r2SCAN meta-GGA gives monoclinic Nb3ThO9 (P2_1/m) a N_6d(EF) of Th in states/(eV·Th atom) of 0.012, a N_5f(EF) of Th in states/(eV·Th atom) of 0.022, a N_4d(EF) of Nb in states/(eV·Nb atom) of 0.38 and a N_2p(EF) of O in states/(eV·O atom) of 0.015.